Calculated properties

1. epsilon-InSe: r²SCAN+rVV10 conduction-band effective mass 0.10 m₀ [observed: InSe (phase not stated): electron mass = 0.143 m_e]
2. In4AlAsP3Sb (P1): PBEsol+D3 conduction-band effective mass 0.06 m₀